RbPu(SO4)2 in P2/c by r2SCAN shifted to the HSE06 gap -> direct absorption onset at α = 1 μm⁻¹ 3.69 eV, calculated blueshift of the absorption onset from the bandgap 0.02 eV, direct absorption onset at α = 10 μm⁻¹ 6.70 eV, coefficient of direct absorption for 589 nm light 0.00 per μm, ideal solar cell efficiency η (thickness L = 0.5 μm, direct absorption) 0.2 %
Sb2S3 in P21/m by r2SCAN + spin-orbit coupling -> band gap Eg including spin-orbit coupling (r2SCAN) 1.08 eV [observed: Sb2S3 (Pnma): band gap = 1.78 eV (direct)]
CaMg4V3O12 in #9 by r2SCAN+U -> formation energy per atom -2.85 eV atom⁻¹
Cs3HgBr5 in #62 by r2SCAN+rVV10 shifted to the HSE06 gap -> refractive index at 589 nm for light polarized along a 1.81, nb(589 nm) 1.85, refractive index for 589 nm light polarised parallel to the c-axis 1.83
HgTeO3 in #2 by r²SCAN -> mean Bader effective charge QB of Hg 1.10 e, mean Bader effective charge QB of Te 2.35 e, mean Bader effective charge QB of O -1.15 e
YAlWO6 in #163 by r²SCAN -> mean Bader basin volume V_Bader of Y 12.8 Å3, mean Bader basin volume V_Bader of Al 3.1 Å3, mean Bader basin volume V_Bader of W 8.5 Å3, mean Bader basin volume V_Bader of O 13.6 Å3
CoU2F10·8H2O in #14 by r2SCAN+U+rVV10 -> in-plane conduction-band effective mass 12 m_e, conduction-band density-of-states effective mass 13 m_e, NC (300 K) 1.2e+21 cm^-3, separation between the lowest conduction band and the next one of the same spin 0.00 eV, ΔE from CBM to opposite-spin CBM 0.00 eV, hole DOS effective mass 28 m_e
C7H5ClN2O2 in #2 by r2SCAN+rVV10 -> elastic shear modulus 5.4 GPa, Young's modulus E 14.1 GPa, Poisson ratio 0.30, density 1.63 g cm⁻³, bulk modulus B 10.4 GPa, universal anisotropy 8.4
Na3Cr(BO3)(PO4) in #11 by r2SCAN+U -> mean Bader effective charge QB of Na 0.89 e, mean Bader effective charge QB of Cr 1.91 e, mean Bader effective charge QB of B 2.39 e, mean Bader effective charge QB of P 3.88 e, mean Bader effective charge QB of O -1.55 e
Li2RuBr6 in #162 by r2SCAN+rVV10 -> magnetization M 0.00 μB per atom
BaIn3Ge in I4mm by r²SCAN -> (ρλ)_max (worst transport axis) 100 ×10⁻¹⁶ Ω m²
Sc5Ge2Bi in #140 by r²SCAN -> magnetization 0.13 T, spin polarization at the Fermi level 70 %